First-principles data

[r²SCAN] tetragonal Zn5Ag2Ni (I4/mmm, tetragonal), (100) surface, 4.0-Å-thick slab: mean nearest-neighbor separation = 2.516 Å, distance between the top and bottom atomic planes of the slab = 2.586 Å, shortest interatomic distance = 2.408 Å
[HSE06] Cr4SnS8 (F-43m) (remark: doubtful): calculated energy band gap = 0.4 eV
[HSE06] Nb3Rh (Pm-3n), Mg substituting for Nb, 1 in 24: density of electronic states g(E) within roughly 0.4 eV on either side of the Fermi level = 0.506 states/eV per atom
[HSE06] hexagonal YMg6Ca2 (P6/mmm, hexagonal), neutral Mg-site vacancy (VMg), cell size N_atoms = 27: density of electronic states g(E) within roughly 0.4 eV on either side of the Fermi level = 0.678 states/eV per atom
[r2SCAN+D3(BJ)-ATM] hexagonal Ti4SiC2S (P-6m2, hexagonal): ΔHf = -1.2 eV atom⁻¹
[rev-vdW-DF2] ScPd5S (P4/mmm), neutral Sc interstitial, 28-atom cell, from the pure elements (remark: doubtful: it includes the strain energy of another functional's geometry): E_f = -0.5 eV
[HSE06] monoclinic Cu3Ni2Y2 (C2/m, monoclinic), (100) surface, 13.2-Å-thick slab: density of electronic states g(E) within roughly 0.2 eV on either side of the Fermi level = 0.354 states/eV per atom
[rev-vdW-DF2] SnVPtS6 (Cm): highest spin moment of any atom = 1.080 μB
[HSE06] hexagonal Ga2Cu3Sc (P63/mmc, hexagonal): density of electronic states g(E) within roughly 0.4 eV on either side of the Fermi level = 0.290 states/eV per atom
[HSE06] orthorhombic AlPtLa (Pnma, orthorhombic), (001) surface, 3.9-Å-thick slab: calculated energy band gap = 0.0 eV
[HSE06] tetragonal SnSc2Mg (P4/mmm, tetragonal), neutral Sc on the Sn site (ScSn), vs. pure elements, 32 atoms/cell (remark: doubtful: it includes the strain energy of another functional's geometry): E_f = 2.5 eV
[HSE06] orthorhombic GaIrSc (Pnma, orthorhombic), (001) surface, 11.2-Å-thick slab: vacuum work function = 4.4 eV
[HSE06] cubic CuBC4N4 (P-43m, cubic), F incorporated on the C sublattice (FC), substituted fraction x = 1/16: cell spin magnetic moment = 1 μB
[SevenNet-l3i5+D3(BJ) (machine-learned potential)] BaSr4Au2O8 (I4/mmm): bulk elastic modulus = 87 GPa
[r²SCAN] orthorhombic ordered Ta0.5Nb0.5W7 (Cmmm, orthorhombic), neutral W-site vacancy (VW) (site 3 of 6), cell size N_atoms = 32: density of electronic states g(E) within roughly 0.4 eV on either side of the Fermi level = 0.467 states/eV per atom
[TASK] Y3Si4 (Cmcm): density of electronic states g(E) within roughly 0.4 eV on either side of the Fermi level = 0.292 states/eV per atom